rhombohedral Y2LaB6 (R-3m, #166), under biaxial strain of +1% in the (0001) plane | mBEEF | D(E) averaged from about 0.2 eV below to about 0.2 eV above EF: 0.419 states/eV per atom | strain energy per atom: 1.811 meV per atom | average in-plane normal stress (+ tensile, − compressive): 2.334 GPa
tetragonal Ti3Hf2CN4 (I4mm, #107), under biaxial strain of -1% in the (110) plane | PBEsol | D(E) averaged from about 0.2 eV below to about 0.2 eV above EF: 0.348 states/eV per atom | strain energy per atom: 4.629 meV per atom | average in-plane normal stress (+ tensile, − compressive): -6.916 GPa
orthorhombic HfSc3N4 (Cmmm, #65) | TM (remark: doubtful: it includes the strain energy of another functional's geometry) | ΔHf: -2.06 eV per atom
rhombohedral HgRh3La2 (R-3m, #166) | r²SCAN | elastic stiffness coefficient c33: 207.2 GPa | elastic stiffness coefficient c44: 27.65 GPa | Voigt-Reuss-Hill Poisson ratio ν_VRH: 0.366 | longitudinal sound velocity vl (polycrystalline): 3.943 km/s | transverse acoustic velocity vT in polycrystalline form: 1.812 km/s | Debye temperature from elastic wave velocities: 223.4 K